r2SCAN+rVV10 run on ferroelectric orthorhombic (Pca2_1) HfO2 (001) film sandwiched between short-circuited NiO2-terminated LaNiO3(001) electrodes, 8 cation planes thick, cubic perovskite LaNiO3 strained to fit the film, abrupt single-domain model, polarization counted from cubic fluorite, at the interface that the polarization points away from (remark: not checked against measurements; the electrode is strained by up to 6.6%; an electrode reconstructed) finished: surface density of contacts between the film's Hf and the electrode's Ni = 15.3 per nm², length of the shortest contact between hafnium in the film and nickel in the electrode = 3.12 Å, interatomic distance averaged over Hf(film)···Ni(electrode) contacts = 3.35 Å